First-principles data

Crystal & Symmetry & System & Theory & Result \\
\hline
Y3AlO6 & Cm, No. 8 & -1.2% biaxial strain in the (001) plane & PET-OMAD-S (machine-learned potential) & mean atomic volume 13.6 A^3/atom \\
InCuO & P4_322, No. 95 & at 4.5 GPa & r²SCAN & theoretical band gap 0.00 eV \\
MgZn2O3 & P-3m1, No. 164 & +4.5% biaxial strain in the (0001) plane, other dimensions held & PBEsol & frequency of the lowest Γ-point optical mode (negative values denote imaginary frequencies) 92.61 cm⁻¹; average high-frequency dielectric constant 4.822 \\
CdZnTe2 & P3m1 & - & PBEsol & ρ 5.798 g/cc; average nearest-neighbor distance 2.679 Å; a-axis length 4.421 Å; c 7.325 Å; average of the 4 shortest interatomic distances from the Te site 2.723 Å \\